Calculated properties

compound; space group; case; theory; remark; result
InAlP₂; No. 115; Siᵢ center; r2SCAN; "the spin is unsure; a lower state may be missing"; μ_Si in the PAW sphere at defect charge state q = -1 0.02 μ_B
monoclinic hafnium dioxide; No. 14; Br_O center, charge 0, spin 1/2, on the O site with 3 Hf at a mean 2.08 Å, about C1 symmetry, nucleus: Hf with 7 O at 2.04 to 2.28 Å, 3.05 Å from the atom with the most spin; PBEsol on HSE06 geometries; -; local spin population from Voronoi analysis 0.158 electrons
O vacancy decorated with 2 H atoms near the (001) interface of monoclinic HfO₂ on amorphous SiO₂; -; 6.2 Å into the amorphous SiO2 from interface 1; TASK; "one site in one model; one charge is only metastable; its depth differs with its charge; the same calculation in HSE06 missed its lab check"; defect level (+1/0) measured from the valence band edge of monoclinic HfO₂ -0.33 eV
gaseous MnCp(CO)(CNMe); -; name: carbonyl(cyclopentadienyl)(methyl isocyanide)manganese; G0W0@ωB97X-D3(BJ)//ωB97X-D3(BJ); "not checked against measurements; a ground state's spin is unsure"; "IE of occupied level 19, numbered from the top with degenerate levels merged 17.6 eV; IE of occupied level 20, numbered from the top with degenerate levels merged 17.6 eV; IE of occupied level 21, numbered from the top with degenerate levels merged 18.8 eV; IE of occupied level 22, numbered from the top with degenerate levels merged 22.1 eV; IE of occupied level 23, numbered from the top with degenerate levels merged 25.2 eV; IE of occupied level 24, numbered from the top with degenerate levels merged 26.6 eV"
N-covered Ru(101̄0) at a coverage of 13.1 N atoms/nm², starting from the clean surface; -; 0.92 nm² cell; r²SCAN+rVV10; "a rebuilt layer, which a real surface needn't reach; from a provisional projection; r2SCAN+rVV10's magnetism here may be an artefact"; "mean ICOHP before the modification step for the back bonds to ruthenium that remain intact, at a lifted surface ruthenium atom bonded to 3 of the added nitrogen atoms -1.76 eV; ⟨ICOHP⟩ of intact backbonds to Ru after modification (lifted surface Ru bound to 3 added N) -1.00 eV"
rutile SnO₂, clean (110) surface; -; ordered monolayer of the carboxylic acid C7H6O2 (R-COOH → RCOO* + H*, R = phenyl, H* on a surface anion), 4.66 molecules per nm², 2 per cell; r²SCAN+rVV10 on rev-vdW-DF2 geometries; "not checked against measurements; sensitive to the slab's thickness"; monolayer formation energy per molecule from the uncoated substrate and the vapor (negative values favorable) -2.56 eV
diamond-cubic germanium; No. 227; (C_Ge + As_Ge) complex, net spin 0 μB at charge +1 and 1 μB at charge 0; DD-r²SCAN; "a lower electronic state was found; the pair isn't bound at some charges; such values missed their lab check"; relaxation energy in charge state +1, from the equilibrium geometry of charge state 0 0.58 eV
CH₂NH₂_ads → CH₂NH_ads + H_ads on aluminum-terminated NiAl(100); -; -; harmonic transition-state theory on optB88-vdW//rev-vdW-DF2; the same calculation in rev-vdW-DF2 missed its lab check on barriers; "log10 of the rate constant of the forward reaction in s⁻¹ at 200 °C 5.6; log10 of the rate constant of the forward reaction in s⁻¹ at 300 °C 6.9; log10 of the rate constant of the forward reaction in s⁻¹ at 400 °C 7.8; log10 k_b (s⁻¹ per site, unit coverages) at 300 °C 0.8"
wurtzite zinc(II) oxide; No. 186; S_O center, charge +1, spin 1/2, about C1 symmetry, nucleus: Zn with 3 O at 1.95 to 1.96 Å and 1 S at 2.27 Å, 2.27 Å from the atom with the most spin; DD-PBE0 on HSE06 geometries; "this charge is never the stable one; not fully relaxed; probably depends on the cell's size; sensitive to the k-mesh; the isotropic part lacks core polarization"; "a_iso(⁶⁷Zn) -10.2 MHz; axial component (A∥ − A_iso)/2 of the ⁶⁷Zn hyperfine tensor -1.04 MHz"
monolayer AlGaSe₂Te in the α-In₂Se₃ structure (bottom to top: Se-Al-Te-Ga-Se); -; the polar form is the one with its fourfold metal below, in the reversed form with its fourfold metal above, on the polar form's lattice; r²SCAN+rVV10; "not checked against measurements; the polar form is unstable"; out-of-plane electrostatic potential difference Δφ, vacuum above minus below 1.405 V
interstitial H in amorphous Sn-Zn oxide (Sn:Zn = 1:2); -; 154-atom sample no. 1; r2SCAN; "a learned potential made the glass; the activation energy is too high, to judge by measurements on In-Ga-Zn oxides"; long-range migration enthalpy E_m from the ground-state site, q = +1 1.19 eV
chlorine-passivated Si(100)-2×1 surface with one chlorine atom on each dimer atom; -; "etch step (*Si)2(*SiCl)CCl + Cl2(g) → (*Si)2CCl2 + *SiCl2 (Cl2 breaking the C-Si dimer bond; C in place of the reacting Si atom), 1.18 nm² cell"; rev-vdW-DF2//r²SCAN+rVV10; not checked against measurements; "adsorption energy of the pre-reaction complex (negative if exothermic) -0.18 eV; product energy minus the sum of the isolated reactant energies -1.22 eV"
gas-phase dissociative ionization e⁻ + Cu(nacnac)(C2H4) → Cu(nacnac)⁺ + C2H4 + 2 e⁻; -; nacnac: N,N'-dimethyl-2,4-pentanediiminato; B2GP-PLYP-D3(BJ)//ωB97X-D3(BJ); "not checked against measurements; spin-contaminated"; thermochemical threshold E_th(0 K) 8.35 eV
(111) face of copper, initially clean, with 9.1 Cl per nm² added; -; one impact of a neutral 15 eV Ar atom, incident along the normal, on a line that passes 0.84 Å from Cl 1.6 Å above the top and 0.17 Å from Cu 0.4 Å below the top, slab at 0 K, depths below the host's highest atom, negative above it; r²SCAN molecular dynamics; one trajectory, not a mean; "depth z of the projectile 53.9 fs into the simulation -2.26 angstrom; depth z of the projectile 70.5 fs into the simulation -2.07 angstrom; depth z of the projectile 102.9 fs into the simulation -1.92 angstrom; depth z of the projectile 145.6 fs into the simulation -2.16 angstrom; depth z of the projectile 203.7 fs into the simulation -3.40 angstrom; depth z of the projectile 257.3 fs into the simulation -4.76 angstrom"
magnesia (MgO); No. 225; Hg_Mg center, charge -1, spin 1/2, about Oh symmetry, nucleus: O with 6 Mg at 2.10 to 2.11 Å, 3.64 Å from the atom with the most spin, mean of 8 alike; DD-PBE0 on HSE06 geometries; -; "isotropic ¹⁷O HFCC -5.78 MHz; anisotropic ¹⁷O hyperfine coupling constant b (A∥ = a + 2b) -0.31 MHz; ¹⁷O C_Q -0.02 MHz; local spin population from Voronoi analysis 0.002 electrons"
4H-silicon carbide; -; (Oᵢ + Si_C) complex, on the quasi-cubic site of C, net spin 1 μB at charge +3 and 0 μB at charge +2; HSE06; one charge is never the lowest (negative U); "mass-weighted displacement ΔQ between charge states +3 and +2 1.38 amu^½ Å; maximum ionic displacement between the +3 and +2 charge states 0.18 angstrom"